First-principles data

Q: What does HSE06 give for O-vacancy defect in an a-Ga-Zn-O film composition of Ga:Zn = 1:1 (atomic) (4 sites averaged, 1 Ga and 2 Zn around the O site) (remark: a learned potential made the glass; probably too shallow; leaves out levels buried in the valence band)?
A: The filled KS defect level referenced to the conduction-band minimum, charge 0 is -2.22 eV.

Q: What does HSE06 give for H at an interstitial site in amorphous In-Ga-Zn oxide (In:Ga:Zn = 3:1:1 at. ratio) (mean value over the sites) (remark: a learned potential made the glass; not checked against measurements; leaves out levels buried in the valence band, so may be too shallow; some of its traps are shallow in r2SCAN, and may ionise in a larger cell)?
A: The filled Kohn-Sham defect level relative to the conduction band minimum (charge -1, as a hydroxyl beside two trapped electrons) is -0.71 eV.

Task: estimate the r2SCAN result for interstitial H in amorphous In-Zn oxide (In:Zn = 1:3) (mean over sites) (remark: a learned potential made the glass; not checked against measurements; leaves out levels buried in the valence band, so may be too shallow; some of its traps are shallow in r2SCAN, and may ionise in a larger cell).
Answer: filled Kohn-Sham defect level relative to the conduction band minimum (charge -1, as a hydroxyl beside two trapped electrons) 0.11 eV

Q: What does HISS give for an O vacancy holding one H in amorphous In-Zn oxide (In:Zn = 2:1) (mean value over the sites) (remark: a learned potential made the glass; not checked against measurements; leaves out levels buried in the valence band, so may be too shallow; some of its traps are shallow in r2SCAN, and may ionise in a larger cell)?
A: The filled KS defect level referenced to the conduction-band minimum, charge -1 is -0.97 eV.

Task: estimate the HISS result for oxygen vacancy in low-density amorphous InGaZnO4 (4.75 g/cm³) (mean value over the sites) (remark: a learned potential made the glass; leaves out levels buried in the valence band, so may be too shallow).
Answer: filled KS defect level referenced to the conduction-band minimum, charge 0 -2.17 eV

Task: estimate the r2SCAN result for interstitial H in amorphous In-Ga-Zn oxide (In:Ga:Zn = 10:1:1) (mean over sites) (remark: a learned potential made the glass; not checked against measurements; leaves out levels buried in the valence band, so may be too shallow; some of its traps are shallow in r2SCAN, and may ionise in a larger cell).
Answer: filled Kohn-Sham defect level relative to the conduction band minimum (charge -1, as a hydroxyl beside two trapped electrons) -0.08 eV

Task: estimate the HSE06 result for an O vacancy occupied by a single H atom in amorphous In-Ga-Zn-O (In:Ga:Zn = 5:1:6) (mean value over the sites) (remark: a learned potential made the glass; not checked against measurements; leaves out levels buried in the valence band, so may be too shallow; some of its traps are shallow in r2SCAN, and may ionise in a larger cell).
Answer: filled KS defect level referenced to the conduction-band minimum, charge -1 -0.55 eV

Q: What does HISS give for H interstitial in amorphous Ga-Zn-O (Ga:Zn = 1:5) (mean value over the sites) (remark: a learned potential made the glass; not checked against measurements; leaves out levels buried in the valence band, so may be too shallow; some of its traps are shallow in r2SCAN, and may ionise in a larger cell)?
A: The filled Kohn-Sham defect level relative to the conduction band minimum (charge -1, as a hydroxyl beside two trapped electrons) is -1.53 eV.

Q: What does HSE06 give for an O vacancy holding one H in amorphous In-Ga-Zn oxide (In:Ga:Zn = 4:2:3) (mean over 3 sites with 1 In + 1 Ga + 2 Zn around the site) (remark: a learned potential made the glass; not checked against measurements; leaves out levels buried in the valence band; some of its traps are shallow in r2SCAN, and may ionise in a larger cell)?
A: The filled KS defect level referenced to the conduction-band minimum, charge -1 is -0.71 eV.

Task: estimate the r2SCAN result for H interstitial in amorphous In-Zn-O (In:Zn = 1:5) (mean value over the sites) (remark: a learned potential made the glass; not checked against measurements; leaves out levels buried in the valence band, so may be too shallow; some of its traps are shallow in r2SCAN, and may ionise in a larger cell).
Answer: filled Kohn-Sham defect level relative to the conduction band minimum (charge -1, as a hydroxyl beside two trapped electrons) 0.01 eV

Task: estimate the HSE06 result for oxygen vacancy (V_O) in amorphous indium gallium zinc oxide with In:Ga:Zn = 1:1:2 (averaged over 7 O sites, each coordinated by 1 In, 1 Ga and 2 Zn) (remark: a learned potential made the glass; probably too shallow; leaves out levels buried in the valence band; some of its traps are shallow in r2SCAN, and may ionise in a larger cell).
Answer: filled KS defect level referenced to the conduction-band minimum, charge 0 -1.37 eV

Q: What does HSE06 give for an O vacancy holding one H in amorphous Ga-Zn oxide (Ga:Zn = 1:2) (site-averaged (4 sites) with 2 Ga + 1 Zn in the surrounding shell) (remark: a learned potential made the glass; not checked against measurements; leaves out levels buried in the valence band; some of its traps are shallow in r2SCAN, and may ionise in a larger cell)?
A: The filled KS defect level referenced to the conduction-band minimum, charge -1 is -1.37 eV.

Task: estimate the HSE06 result for an O vacancy occupied by a single H atom in amorphous In-Ga-Zn-O (In:Ga:Zn = 2:3:1) (site-averaged (6 sites) with 1 In + 2 Ga in the surrounding shell) (remark: a learned potential made the glass; not checked against measurements; leaves out levels buried in the valence band; some of its traps are shallow in r2SCAN, and may ionise in a larger cell).
Answer: filled KS defect level referenced to the conduction-band minimum, charge -1 -1.18 eV

Task: estimate the HISS result for H at an interstitial site in amorphous In-Ga-Zn oxide (In:Ga:Zn = 2:1:1 at. ratio) (mean value over the sites) (remark: a learned potential made the glass; not checked against measurements; leaves out levels buried in the valence band, so may be too shallow; some of its traps are shallow in r2SCAN, and may ionise in a larger cell).
Answer: filled Kohn-Sham defect level relative to the conduction band minimum (charge -1, as a hydroxyl beside two trapped electrons) -1.25 eV

Q: What does HSE06 give for an O vacancy holding one H in amorphous In-Zn oxide (In:Zn = 1:1) (mean value over the sites) (remark: a learned potential made the glass; not checked against measurements; leaves out levels buried in the valence band, so may be too shallow; some of its traps are shallow in r2SCAN, and may ionise in a larger cell)?
A: The filled KS defect level referenced to the conduction-band minimum, charge -1 is -0.40 eV.

Task: estimate the DD-PBE0 result for hydrogen interstitial (H_i) in amorphous In2O3 (mean value over the sites) (remark: a learned potential made the glass; not checked against measurements; leaves out levels buried in the valence band, so may be too shallow; some of its traps are shallow in r2SCAN, and may ionise in a larger cell).
Answer: filled Kohn-Sham defect level relative to the conduction band minimum (charge -1, as a hydroxyl beside two trapped electrons) -1.07 eV

Q: What does HSE06 give for O-vacancy defect in an a-In-Ga-O film composition of In:Ga = 3:1 (atomic) (3 sites averaged, 1 In and 2 Ga around the O site) (remark: a learned potential made the glass; probably too shallow; leaves out levels buried in the valence band; some of its traps are shallow in r2SCAN, and may ionise in a larger cell)?
A: The filled KS defect level referenced to the conduction-band minimum, charge 0 is -1.19 eV.

Q: What does HSE06 give for an O vacancy in amorphous In-Ga oxide (In:Ga = 1:5) (mean over 9 sites with 1 In + 2 Ga around the O site) (remark: a learned potential made the glass; probably too shallow; leaves out levels buried in the valence band)?
A: The filled KS defect level referenced to the conduction-band minimum, charge 0 is -2.07 eV.

Task: estimate the HSE06 (relaxed in HSE06) result for an O vacancy in amorphous In-Ga-Zn oxide (In:Ga:Zn = 2:1:3) (mean over sites) (remark: a learned potential made the glass; probably too shallow; leaves out levels buried in the valence band, so may be too shallow; some of its traps are shallow in r2SCAN, and may ionise in a larger cell).
Answer: filled KS defect level referenced to the conduction-band minimum, charge 0 -1.13 eV

Q: What does HSE06 (relaxed in HSE06) give for an O vacancy holding one H in amorphous In-Ga-Zn oxide (In:Ga:Zn = 3:1:2) (mean over sites) (remark: a learned potential made the glass; not checked against measurements; leaves out levels buried in the valence band, so may be too shallow; some of its traps are shallow in r2SCAN, and may ionise in a larger cell)?
A: The filled KS defect level referenced to the conduction-band minimum, charge -1 is -0.70 eV.

Q: What does HSE06 give for an O vacancy holding one H in amorphous In-Zn oxide (In:Zn = 5:1) (6-site average, 3 In around the site) (remark: a learned potential made the glass; not checked against measurements; leaves out levels buried in the valence band; some of its traps are shallow in r2SCAN, and may ionise in a larger cell)?
A: The filled KS defect level referenced to the conduction-band minimum, charge -1 is -0.55 eV.

Q: What does HSE06 give for an O vacancy holding one H in amorphous Ga-Zn oxide (Ga:Zn = 5:1) (17-site average, 3 Ga around the site) (remark: a learned potential made the glass; not checked against measurements; leaves out levels buried in the valence band)?
A: The filled KS defect level referenced to the conduction-band minimum, charge -1 is -1.93 eV.

Q: What does r2SCAN give for an O vacancy holding one H in amorphous In-Ga-Zn oxide (In:Ga:Zn = 3:2:1) (mean over sites) (remark: a learned potential made the glass; not checked against measurements; leaves out levels buried in the valence band, so may be too shallow; some of its traps are shallow in r2SCAN, and may ionise in a larger cell)?
A: The filled KS defect level referenced to the conduction-band minimum, charge -1 is -0.20 eV.

Task: estimate the HISS result for an O vacancy holding one H in amorphous Ga-Zn oxide (Ga:Zn = 2:1) (mean value over the sites) (remark: a learned potential made the glass; not checked against measurements; leaves out levels buried in the valence band, so may be too shallow; some of its traps are shallow in r2SCAN, and may ionise in a larger cell).
Answer: filled KS defect level referenced to the conduction-band minimum, charge -1 -2.37 eV

Task: estimate the HSE06 result for an O vacancy in amorphous In-Ga-Zn oxide (In:Ga:Zn = 1:3:2) (mean over 3 sites with 1 In + 1 Ga + 2 Zn around the O site) (remark: a learned potential made the glass; probably too shallow; leaves out levels buried in the valence band).
Answer: filled KS defect level referenced to the conduction-band minimum, charge 0 -1.76 eV

Task: estimate the HSE06 result for oxygen vacancy (V_O) in amorphous indium gallium zinc oxide with In:Ga:Zn = 1:2:1 (3 sites averaged, 2 Ga and 1 Zn around the O site) (remark: a learned potential made the glass; probably too shallow; leaves out levels buried in the valence band).
Answer: filled KS defect level referenced to the conduction-band minimum, charge 0 -2.03 eV

Q: What does HSE06 give for an O vacancy holding one H in amorphous In-Ga oxide (In:Ga = 1:2) (mean over 4 sites with 2 In + 1 Ga around the site) (remark: a learned potential made the glass; not checked against measurements; leaves out levels buried in the valence band; some of its traps are shallow in r2SCAN, and may ionise in a larger cell)?
A: The filled KS defect level referenced to the conduction-band minimum, charge -1 is -1.18 eV.